First-principles data

| compound | case | functional | breaking B–Cl bond length [angstrom] | order of the breaking boron-chlorine bond from Mayer analysis | r(W–Cl) for the bond being formed [angstrom] | Mayer bond order (MBO) of the W–Cl bond being formed | r(B–O) for the bond being formed [angstrom] | Mayer bond order (MBO) of the B–O bond being formed |
|---|---|---|---|---|---|---|---|---|
| the transition state of the gas-phase addition WOF4 + BCl3 → W(BCl2O)ClF4 | singlet path | ωB97X-D3(BJ) | 1.82 | 1.05 | 2.73 | 0.32 | 2.25 | 0.17 |